Calculated properties

| compound | space group | method | density of states within about 0.4 eV of the Fermi level [states/eV per atom] |
|---|---|---|---|
| MoW3Te8 | Pm | LDA+SOC | 0.309 |